According to r2SCAN+rVV10, LaGeP2 in P1 has a formation energy of -0.8 eV/atom. According to r2SCAN+rVV10, PtIn2Se5 in I-4m2 has a calculated least direct gap of 0.98 eV. According to r2SCAN+rVV10, MoAu3P2 in P2_1/m (non-spin-polarized) has a volume of 17 Å³/atom. At the r2SCANh level, LiGaTe2 in I-42d shows a calculated least direct gap of 1.62 eV, a calculated band gap with spin-orbit coupling of 1.32 eV, a density of 4.49 g/cm³ and an energy above competing phases of 69 meV/atom. In the lab, LiGaTe2 (chalcopyrite, I-42d) shows a band gap of 2.31 eV. According to r²SCAN, GaMo3O6 in R-3m has a formation energy of -1.7 eV/atom. At the r²SCAN level, W26Ge in Im-3m shows a net magnetic moment of 0.0 μB/atom. According to r2SCAN+U+rVV10, FeNbO2F4 in P2_1/c has a calculated band gap of 3.2 eV. At the r²SCAN level, the (110) surface of MnFeCo2 in Fm-3m shows a work function of 4.7 eV. At the r2SCAN+rVV10 level, CoGeMoSe6 in P2_1/c shows a formation energy of -0.4 eV/atom. At the r2SCAN+U level, Li3MnO4 in Pmn21 shows a bulk modulus of 71 GPa. According to HSE06, Zn7Be4Si5B2O24 in P1 has a calculated least direct gap of 5.41 eV, a density of 3.96 g/cm³ and an energy above competing phases of 57 meV/atom. According to r2SCAN+U, SrAcFeReO6 in P4/mmm has a volume of 13 Å³/atom. At the r²SCAN level, RhOF in Pnma shows a bulk modulus of 72 GPa. At the r2SCAN+rVV10 level, Sr2TiSiO6 in P212121 shows a formation energy of -3.4 eV/atom. According to r2SCAN+rVV10, BiRu2O5 in P2_1/c has a volume of 11 Å³/atom. At the r²SCAN level, Sr4ON2 in P2/m shows a volume of 23 Å³/atom. At the r2SCAN+U level, ZnCrO3 in P-1 shows a net magnetic moment of 0.4 μB/atom. At the r²SCAN level, HfMnZn2 in P-6m2 shows a density of 9.52 g/cm³, an energy above competing phases of -3 meV/atom, a cohesive energy of 3.36 eV/atom and a states at Fermi level of 0.42 per eV per atom. At the r²SCAN level, K2CoO3 in C2/m shows a largest atomic moment of 2.75 μB, a magnetisation of 0.00 T and a lead of parallel spins over the best other order of -396 meV per magnetic atom. According to r²SCAN, Ca2Y2O5 in P-3m1 has a formation energy of -3.5 eV/atom. According to AFQMC on cohesion (against r2SCAN), BaSrZr2O6 in I-42m has a correction by AFQMC to the cohesive energy of 0.07 eV per atom. According to r²SCAN, the MnCo(112) surface in Imma has a surface energy of 2.2 J/m2. At the r2SCAN+U level, TlNiInI6 in P-1 (remark: the magnetic order is undecided) shows a largest atomic moment of 1.53 μB, a magnetisation of 0.06 T and a lead of parallel spins over the best other order of 0.0 meV per magnetic atom. According to r2SCAN+rVV10, Cr2WSe5 in P63 has a volume of 21 Å³/atom.